Computed values

Within hybrid DFT (HSE06), a (11$\bar{2}$0) slab of rhombohedral SnGe$_{4}$STe$_{4}$ [R3m] (6.3 Å thick layer) is found to have an ionization energy of 4.9 eV.
Within DFT-PBE, a (11$\bar{2}$0) slab of rhombohedral PbMgCSe [R3m] (5.9 Å thick layer) (remark: doubtful: the cells may differ in a second way, such as a distortion that only some of them made, so their differences needn't come from the stated change) is found to have an ionization energy of 4.3 eV.
A sheet of LiBiCl4 [C2/m] (1 layer) was studied in PBE+D3, where its ionization energy equals 7.2 eV.
The (100) surface of Cd4ZnS3Se2 [Imm2] (4.1 Å film) was studied in HSE06+D3(BJ), where its ionization energy equals 6.5 eV.
Within DFT-PBE, an atomically thin sheet of GeSSe (remark: doubtful) is found to have an ionization energy of 6.1 eV.
The (001) surface of LiAlO2 [P41212] (4.7 Å film) was studied in LAK, where its ionization energy equals 6.4 eV.
Experimentally, ZnO (P63mc) has an ionisation energy of 8 eV (approximate). Within PBE+D3(BJ)+U, a (110) slab of B3 ZnO (6.5 Å thick layer) is found to have an ionization energy of 6.4 eV.
An atomically thin sheet of rhombohedral InSe [R3m] (2-layer slab) was studied in PBE+D3(BJ), where its ionization energy equals 5.6 eV.
A slab model of the (11$\bar{2}$0) surface of GaLiS$_{2}$ (~8 Å thick, indexed on the ordered crystal's axes) was studied in PBE+D3(BJ), where its ionization energy equals 6.1 eV.
A (100) slab of tetragonal Ga$_{3}$P$_{2}$As [I$\bar{4}$m2] (7.8 Å thick layer) was studied in DFT-PBEsol, where its ionization energy equals 5.2 eV.
An atomically thin sheet of PbFI (at an in-plane biaxial strain of +1.5%) was studied in DFT (r2SCAN), where its ionization energy equals 7.0 eV.
Within DFT-PBE, a (11$\bar{2}$0) slab of rhombohedral GaBSb$_{2}$ [R3m] (4.1 Å thick layer) is found to have an ionization energy of 5.0 eV.
The (11-20) surface of Hg4ZnTe5 [R3m] (9.1 Å film) was studied in hybrid DFT (HSE06), where its ionization energy equals 5.4 eV.
A (010) slab of monoclinic Cd$_{4}$SSe$_{3}$ [Cm] (8.7 Å thick layer) was studied in HSE06@PBE, where its ionization energy equals 6.5 eV.
Within DFT (LDA), a (010) slab of orthorhombic NbScSi$_{2}$ [Pmn2$_{1}$] (13.9 Å thick layer) is found to have an ionization energy of 2.6 eV.
Within DFT (r2SCAN), a (110) slab of orthorhombic Pt$_{2}$PdCs$_{2}$Se$_{4}$ [Fmmm] (5.7 Å thick layer) (remark: doubtful: the cells may differ in a second way, such as a distortion that only some of them made, so their differences needn't come from the stated change) is found to have an ionization energy of 3.5 eV.
An atomically thin sheet of Sn$_{4}$Se$_{5}$S$_{3}$ was studied in PBE0@PBE (remark: doubtful), where its ionization energy equals 7.1 eV.
A (100) slab of tetragonal TiZrO$_{4}$ [I$\bar{4}$m2] (5.9 Å thick layer) was studied in hybrid DFT (HSE06), where its ionization energy equals 7.7 eV.
Within SCAN, a (11$\bar{2}$0) slab of rhombohedral KO$_{3}$Br [R3m] (9.1 Å thick layer) is found to have an ionization energy of 6.9 eV.
A (110) slab of tetragonal Pb$_{2}$SeS [P4/mmm] (9.2 Å thick layer) was studied in DFT (LDA), where its ionization energy equals 4.7 eV.
Within DFT-PBEsol, a (010) slab of monoclinic Si$_{2}$GeN$_{4}$ [P2$_{1}$/m] (5.9 Å thick layer) is found to have an ionization energy of 6.2 eV.
Within DFT (LDA), the (100) surface of In5As3Sb2 [I-4m2] (6.7 Å film) is found to have an ionization energy of 4.7 eV.
A (11$\bar{2}$0) slab of trigonal GaCaGeH [P3m1] (8.3 Å thick layer) was studied in LAK, where its ionization energy equals 4.3 eV.
Within DFT-PBE, the (100) surface of orthorhombic MgSiN2 [Pna21] (13.2 Å film) is found to have an ionization energy of 4.8 eV.